DFT results

ωB97M-V//PBE0-D3(BJ) run on gaseous AuMe3(PF3) finished: spin multiplicity of the ground state = 1
r2SCAN with semicore states run on amorphous In-Ga-Zn-O (In:Ga:Zn = 2:1:1), O atom (bonded to 2 In and 1 Zn at 1.94 to 2.14 Å), defect-free, quenched sample 4 (remark: such values missed their lab check; a learned potential made the glass) finished: C_Q(¹⁷O) = 5.32 MHz
transition-state theory on rev-vdW-DF2//r2SCAN+rVV10 run on amorphous HfO₂ with 6.7 OH/nm², reaction O-H* + Hf(NMe2)4 → O-Hf(NMe2)3* + HNMe2 (Hf(NMe2)4 = tetrakis(dimethylamido)hafnium) at a full inhibitor layer of trichloro(propyl)silane (bound by Si(nPr)Cl3 + H* → SiC3H7Cl2* + HCl; 2.5 per nm²), less one molecule per cell,, 1.19 nm² cell, gas at 10 Pa (remark: not checked against measurements; a surface atom is drawn up, over an unknown barrier; from a constrained structure, not a true saddle; one patch of a glass that a learned potential made; the top may be a constrained point on the way into the layer; with estimated vibrations) finished: Arrhenius activation energy of the reaction from the adsorbed state at 250 °C = 1.10 eV, lg(k/s⁻¹) for the reaction starting from the adsorbed state, 250 °C = -0.7, log10 of the reverse rate constant in s⁻¹ at 250 °C = 3.1, log10 of the reactive uptake coefficient at 250 °C = -13.0
optB88-vdW//rev-vdW-DF2 run on layer of N(ads) on Si-terminated C49-TiSi₂(021) (axis convention a < c < b), 1.36 nm² cell (remark: not checked against measurements) finished: average formation energy per adsorbate at a coverage of 0.7 nm⁻², relative to gas-phase N₂ = -1.40 eV, average formation energy per adsorbate at a coverage of 2.2 nm⁻², relative to gas-phase N₂ = -1.39 eV, average formation energy per adsorbate at a coverage of 3.7 nm⁻², relative to gas-phase N₂ = -1.36 eV, average formation energy per adsorbate at a coverage of 5.9 nm⁻², relative to gas-phase N₂ = -1.22 eV
r2SCAN on HSE06 geometries run on Si, Cl on a lattice site, charge +2, spin 1/2, about C2v symmetry, nucleus: Cl with 2 Si at 2.39 to 2.47 Å, part of the defect, 2.97 Å from the atom with the most spin finished: ³⁵Cl NQCC = -24.4 MHz, Voronoi spin population of the atom = 0.055 electrons
r2SCAN+rVV10 run on freestanding ZrO₂ membrane with (011) faces and 8 cation layers, derived from the polar oIII polymorph (Pca2_1), polar axis c, 1×2 cell, with 1 × (OH⁻ added on the positive face and H⁺ added on the negative face) per 76 Å² cell (remark: not checked against measurements) finished: cation interlayer distance d_1,2, counted from the positive polar face = 1.295 angstrom, cation interlayer distance d_2,3, counted from the positive polar face = 2.156 angstrom, cation interlayer distance d_3,4, counted from the positive polar face = 1.634 angstrom, cation interlayer distance d_4,5, counted from the positive polar face = 1.927 angstrom, cation interlayer distance d_5,6, counted from the positive polar face = 1.727 angstrom, cation interlayer distance d_6,7, counted from the positive polar face = 1.968 angstrom
r2SCAN meta-GGA run on 4H-SiC in P63mc, B on Si's site next to O on C's site, 4H polytype, charge +1, on the Si site with 4 C at 1.88 to 1.89 Å and the C site with 4 Si at 1.88 to 1.90 Å finished: mean Bader charge on 3 C atoms at 2.2 Å from the defect centre = -2.62 e, mean Bader charge on 3 Si atoms at 2.5 Å from the defect centre = 2.80 e, mean Bader charge on 4 C atoms at 3.2 Å from the defect centre = -2.72 e, mean Bader charge on 2 C atoms at 3.7 Å from the defect centre = -2.74 e, mean Bader charge on 3 Si atoms at 3.8 Å from the defect centre = 2.72 e, mean Bader charge on 2 C atoms at 4.0 Å from the defect centre = -2.73 e
r2SCAN+rVV10 run on magnesium- and tin-codoped wurtzite GaN, with 8.33% and 8.33% of cation sites occupied, respectively, stress-free, one quasi-random Ga40Mg4Sn4N48 cell finished: ECN of N = 3.9, average length of bonds to N = 1.963 angstrom
DD-RSH-CAM run on alpha-Al2O3 in R-3c, B on O's site (remark: the host's gap may be too wide) finished: trap level E_t − E_v (2−/3−) = 8.83 eV, trap depth E_c − E_t (2−/3−) = 1.15 eV
B2GP-PLYP-D3(BJ)//ωB97X-D3(BJ) run on the gas-phase dissociative ionization e⁻ + FeH2 → FeH⁺ + H + 2 e⁻ (remark: not checked against measurements) finished: thermodynamic threshold (T = 0 K) = 10.27 eV
RPBE//rev-vdW-DF2 run on adlayer of NbCp on Si-terminated NbSi2(10-12), 2.05 nm² cell (remark: not checked against measurements) finished: adsorbate formation energy averaged over the layer, 0.5 nm⁻², with chemical potentials set by Nb(s), CH₄(g) and H₂(g) = 4.36 eV, adsorbate formation energy averaged over the layer, 1.0 nm⁻², with chemical potentials set by Nb(s), CH₄(g) and H₂(g) = 4.38 eV, adsorbate formation energy averaged over the layer, 1.5 nm⁻², with chemical potentials set by Nb(s), CH₄(g) and H₂(g) = 4.63 eV, adsorbate formation energy averaged over the layer, 3.9 nm⁻², with chemical potentials set by Nb(s), CH₄(g) and H₂(g) = 5.74 eV
harmonic transition-state theory on optB88-vdW//rev-vdW-DF2 run on MoO₂I* → MoOI* + O* on the Si-terminated tetragonal MoSi₂(112) surface (remark: the same calculation in rev-vdW-DF2 missed its lab check on barriers; the surface itself rearranges; only an estimate, as no saddle converged) finished: log₁₀ of the forward rate constant k_f (s⁻¹) at 200 °C = 6.1, log₁₀ of the forward rate constant k_f (s⁻¹) at 300 °C = 7.3, log₁₀ of the forward rate constant k_f (s⁻¹) at 400 °C = 8.1